DFT results

Sc2HfGa6 [P6/mmm]
functional: r2SCAN
3d orbital population per Sc atom (occupied states): 2.0
normalized first moment of the occupied Sc 3d projected density of states about EF: -2.07 eV
5d orbital population per Hf atom (occupied states): 3.2
normalized first moment of the occupied Hf 5d projected density of states about EF: -2.71 eV
4s orbital population per Ga atom (occupied states): 1.0
normalized first moment of the occupied Ga 4s projected density of states about EF: -7.79 eV

rhombohedral Cd1 Pb2 S6 U1 [R3, rhombohedral]
functional: r2SCAN+rVV10
5f orbital population per U atom (occupied states): 2.8
occupied U 5f band centre relative to the VBM: -1.08 eV
3p orbital population per S atom (occupied states): 4.6
occupied S 3p band centre relative to the VBM: -1.79 eV